Simulation summary

## trigonal Na3InCl6(0001) (No. 163), film 12.4 angstroms in thickness
mTASK results
E_vac − E_CBM: 3.17 eV

## K2TlPO4(100) (No. 44), film 11.3 angstroms in thickness
r²SCAN results
E_vac − E_CBM: 0.98 eV

## Sn4SSe7 (Cm), sheet, 2 layers
r2SCAN-L results
remark: doubtful
E_vac − E_CBM: 5.10 eV

## AgAlSe2 (R-3m), (11-20) surface, 7.4 Å film
r²SCAN results
E_vac − E_CBM: 3.90 eV

## Ag4SbSe4(110) (No. 12), film 7.4 angstroms in thickness
LDA results
E_vac − E_CBM: 5.53 eV

## CoFCl (No. 11), 2D form, number of layers: 1
r²SCAN results
E_vac − E_CBM: 5.05 eV

## Al2NP(010) (No. 8), film 3.5 angstroms in thickness
HSE06 results
E_vac − E_CBM: 2.88 eV

## magnesium silicide (Mg2Si) (No. 129), (100) slab, film 4.1 angstroms in thickness
sX-LDA results
remark: doubtful
E_vac − E_CBM: 3.21 eV

## PbSn2Se2Te (P3m1), (11-20) surface, 4.3 Å film
MS-B86bl results
E_vac − E_CBM: 3.36 eV

## OsSbTe(100) (No. 14), film 12.1 angstroms in thickness
GGA-PBEsol results
E_vac − E_CBM: 4.52 eV

## ordered GaP0.4Sb0.6(010) (No. 44), film 10.3 angstroms in thickness
r²SCAN results
E_vac − E_CBM: 4.29 eV

## CdGa2GeO6(001) (No. 15), film 7.9 angstroms in thickness
GGA-PBEsol results
E_vac − E_CBM: 5.59 eV

## InAl2P3 (Cc), (010) surface, 11.9 Å film
GGA-PBEsol results
E_vac − E_CBM: 4.31 eV

## barium copper bismuth selenide BaCuBiSe3 (No. 11), (010) slab, film 10.4 angstroms in thickness
HSEsol results
E_vac − E_CBM: 3.18 eV

## Bi2OSF2(110) (No. 26), film 10.3 angstroms in thickness
LDA results
E_vac − E_CBM: 4.63 eV

## Ba2CaSeO6(110) (No. 225), film 5.8 angstroms in thickness
r²SCAN results
E_vac − E_CBM: 2.65 eV

## ordered HgSe0.5Te0.5(100) (No. 115), film 6.7 angstroms in thickness
r²SCAN results
E_vac − E_CBM: 4.40 eV

## In4AlP5 (I-4m2), (100) surface, 8.2 Å film
MGGAC results
E_vac − E_CBM: 4.01 eV

## ordered CdS0.2Te0.8(100) (No. 119), film 4.5 angstroms in thickness
HSE06 results
E_vac − E_CBM: 3.41 eV

## vanadium oxytrifluoride (VOF3), 2D form
GGA-PBEsol results
E_vac − E_CBM: 6.25 eV

## potassium zinc antimonide K4ZnSb2 (No. 166), (11-20) slab, film 14.8 angstroms in thickness
r²SCAN results
E_vac − E_CBM: 2.21 eV

## K5HBr4(100) (No. 139), film 9.2 angstroms in thickness
HSE06 results
E_vac − E_CBM: 1.29 eV

## CuBSSe (Cc), (010) surface, 7.2 Å film
r2SCAN+SOC results
E_vac − E_CBM: 3.84 eV

## plattnerite (lead dioxide), (100) slab, film 12.5 angstroms in thickness
MS2 results
E_vac − E_CBM: 7.42 eV

## Ga3AlP3Sb(11-20) (No. 160), film 6.0 angstroms in thickness
PBEsol+D3(BJ) results
E_vac − E_CBM: 4.85 eV

## HgZn3Se4 (P3m1), (11-20) surface, 10.1 Å film
HISS results
E_vac − E_CBM: 3.88 eV

## GaBNP, 2D form
HISS results
E_vac − E_CBM: 3.61 eV

## Sc2Zn2O5 (P-3m1), (10-10) surface, 8.3 Å film
optPBE-vdW results
E_vac − E_CBM: 4.23 eV

## osmium bismuth selenide OsBiSe (No. 14), (010) slab, film 12.8 angstroms in thickness
HSE06 results
E_vac − E_CBM: 4.34 eV

## delta-TaNO(100), film 7.8 angstroms in thickness
r²SCAN results
E_vac − E_CBM: 4.26 eV

## Ba4N2HBr(11-20) (No. 166), film 10.0 angstroms in thickness
HISS results
E_vac − E_CBM: 1.09 eV

## Mo3S2Se4, neutral selenium vacancy (site 1 of 4) in a sheet, supercell size: 27 atoms
GGA-PBEsol results
remark: doubtful
E_vac − E_CBM: 4.34 eV